formula; space group; case; functional; E_surf [J m-2]
Sr3SSe2; P-3m1; (11-20) surface, 6.5 Å film; DFT-PBEsol; 0.88
TiIn2(100) slab; Cmmm, orthorhombic; 8.5 Å film; DFT-r2SCAN; 1.01